Task: estimate the AM05 result for Zn4Se2TeS [Pm, no. 6] (remark: doubtful: it includes the strain energy of another functional's geometry).
Answer: energy of mixing from Zn2SeTe and Zn2SeS in the R3m structure 16.31 meV/atom